Formula  Case  Functional  Vacancy formation energy for the most electronegative species with RPA correction [eV]
rock-salt manganese mononitride  V_N[0] center  r2SCAN with the RPA's correction  0.27